Calculated properties

A random alloy of Pb0.257Ba0.743Se (Fm-3m) was studied in r2SCAN+rVV10, where its mean nearest neighbour distances (Pb–Se) equals 3.18 Å and its mean nearest neighbour distances (Ba–Se) equals 3.27 Å. The v_{As} defect in orthorhombic arsenic(V) oxide (4a position with (x, y, z) = (0.12, 0.65, 0.9)) was studied in r2SCAN with HSE06 band edges (remark: further charges may be stable), where its transition level above valence band (+1/0) equals 1.79 eV, its transition level below conduction band (+1/0) equals 1.98 eV, its transition level above valence band (0/-1) equals 2.42 eV, its transition level below conduction band (0/-1) equals 1.34 eV, its transition level above valence band (-1/-3) equals 2.98 eV and its transition level below conduction band (-1/-3) equals 0.79 eV.